Task: estimate the MACE-MPA-0 (machine-learned potential) result for hexagonal Zr2FeAl3 in P63/mmc (remark: not the ground state).
Answer: second-order elastic constant C44 75.56 GPa, Poisson's ratio from the Hill-averaged bulk and shear moduli 0.282, v_L (polycrystal) 6.259 km/s, transverse sound velocity v_t of the polycrystalline aggregate 3.450 km/s and elastic Debye temperature θ_D 449.3 K

Task: estimate the r²SCAN result for tetragonal Rb2MnF4 (dirubidium manganese tetrafluoride) in I4/mmm.
Answer: second-order elastic constant C44 12.13 GPa, highest spin magnetic moment among all atomic sites 4.612 μB and v_L (polycrystal) 4.196 km/s

Task: estimate the SevenNet-l3i5 (machine-learned potential) result for tetragonal TaPd in P4/mmm.
Answer: second-order elastic constant C44 66.91 GPa, Poisson's ratio from the Hill-averaged bulk and shear moduli 0.398, v_L (polycrystal) 4.287 km/s, transverse sound velocity v_t of the polycrystalline aggregate 1.767 km/s and elastic Debye temperature θ_D 233.9 K

Task: estimate the PBEsol result for fcc titanium.
Answer: second-order elastic constant C44 57.47 GPa, Poisson's ratio from the Hill-averaged bulk and shear moduli 0.355, v_L (polycrystal) 5.861 km/s, transverse sound velocity v_t of the polycrystalline aggregate 2.781 km/s and elastic Debye temperature θ_D 364.5 K
In experiments on Ti (P63/mmc), the Poisson's ratio is 0.34 (>99% purity), the longitudinal speed of sound is 6.07 km/s (298 K), the transverse speed of sound is 3182 m/s (293 K) and the Debye temperature is 430 K (approximate).

Task: estimate the PET-OMat-S (machine-learned potential) result for trigonal CsScMnI6 in P312.
Answer: second-order elastic constant C44 3.93 GPa, Poisson's ratio from the Hill-averaged bulk and shear moduli 0.307, v_L (polycrystal) 2.053 km/s, transverse sound velocity v_t of the polycrystalline aggregate 1.083 km/s and elastic Debye temperature θ_D 99.06 K

Task: estimate the PET-OMAD-S (machine-learned potential) result for tetragonal Ag3TlGa2Se6 in I-4.
Answer: second-order elastic constant C44 21.18 GPa, Poisson's ratio from the Hill-averaged bulk and shear moduli 0.364, v_L (polycrystal) 3.487 km/s, transverse sound velocity v_t of the polycrystalline aggregate 1.611 km/s and elastic Debye temperature θ_D 183.2 K

Task: estimate the PET-OMat-S (machine-learned potential) result for tetragonal ZrTa2Fe3 in P4/mmm.
Answer: second-order elastic constant C44 51.40 GPa, Poisson's ratio from the Hill-averaged bulk and shear moduli 0.353, v_L (polycrystal) 4.802 km/s, transverse sound velocity v_t of the polycrystalline aggregate 2.291 km/s and elastic Debye temperature θ_D 311.7 K

Q: What does LDA give for trigonal RuCo2NiGe2 in P3m1?
A: The second-order elastic constant C44 is 50.92 GPa and the highest spin magnetic moment among all atomic sites is 0.312 μB.

Q: What does SevenNet-l3i5 (machine-learned potential) give for tetragonal ScPt6Ag in P4/mmm?
A: The second-order elastic constant C44 is 74.20 GPa, the Poisson's ratio from the Hill-averaged bulk and shear moduli is 0.362, the v_L (polycrystal) is 4.067 km/s, the transverse sound velocity v_t of the polycrystalline aggregate is 1.893 km/s and the elastic Debye temperature θ_D is 250.9 K.

Task: estimate the CHGNet 0.3.0 (machine-learned potential) result for trigonal MgCo2F6 in P-31m (remark: doubtful: it relaxed to a cell whose proportions differ from the given one's by over 8%).
Answer: second-order elastic constant C44 26.13 GPa, Poisson's ratio from the Hill-averaged bulk and shear moduli 0.346, v_L (polycrystal) 4.635 km/s, transverse sound velocity v_t of the polycrystalline aggregate 2.250 km/s and elastic Debye temperature θ_D 331.5 K

Task: estimate the MACE-MPA-0 (machine-learned potential) result for rhombohedral In6GaP2Sb5 in R3m.
Answer: second-order elastic constant C44 15.66 GPa, Poisson's ratio from the Hill-averaged bulk and shear moduli 0.318, empirically estimated Vickers hardness 2.815 GPa, v_L (polycrystal) 3.657 km/s, transverse sound velocity v_t of the polycrystalline aggregate 1.889 km/s and elastic Debye temperature θ_D 197.4 K

Q: What does PET-OMat-S (machine-learned potential) give for rhombohedral Zr3Te2Se in R32?
A: The second-order elastic constant C44 is 103.2 GPa, the Poisson's ratio from the Hill-averaged bulk and shear moduli is 0.231, the v_L (polycrystal) is 5.210 km/s, the transverse sound velocity v_t of the polycrystalline aggregate is 3.080 km/s and the elastic Debye temperature θ_D is 357.4 K.